Q: What does r²SCAN give for Mn2VO4 in Cm, #8?
A: The mass density is 4.84 g/cm3, the energy above the convex hull of competing phases is 64 meV per atom, the energy of cohesion is 5.43 eV atom⁻¹ and the DOS at EF is 0.11 per eV per atom.

Q: What does r²SCAN give for La3MnN5 in I4/mcm, #140?
A: The magnetic moment per atom is 0.11 μB per atom.

Task: estimate the r²SCAN result for Sr3LaNi2O8 in Amm2 (remark: the magnetic order is undecided).
Answer: magnetic moment per atom 0.07 μB per atom

Q: What does r²SCAN give for KBeMnF6 in C2/c (remark: the magnetic order is undecided)?
A: The maximum local magnetic moment is 3.17 Bohr magnetons, the μ_0M_s is 0.00 T and the ferromagnetic stabilization energy relative to the lowest competing magnetic order is -0.2 meV per magnetic atom.

Task: estimate the r2SCAN+rVV10 result for KNaMn2O4 in Pmmn, #59.
Answer: volume 11.8 Å3/atom

Task: estimate the HSE06 result for NaLiGa2S4 in I-4, #82.
Answer: calculated Eg 4.07 eV

Q: What does r²SCAN give for Nb3Sb2Te5 in I-43m?
A: The mass density is 7.96 g/cm3, the energy above the convex hull of competing phases is 6 meV per atom and the energy of cohesion is 4.04 eV atom⁻¹.

Q: What does r²SCAN give for Er7Ir2Po2 in Imm2, #44 (remark: 4f levels left out)?
A: The calculated electronic band gap with the voids filled by F atoms is 0.00 eV.